vdW-DF2 run on AsH3/NiAl(110) adsorption system with a bare substrate, molecular adsorbate, areal density 1.08 nm⁻² (remark: at best metastable, as a reacted form is lower in r2SCAN+rVV10) finished: shortest As-Ni bond length between adsorbate and surface = 2.51 angstrom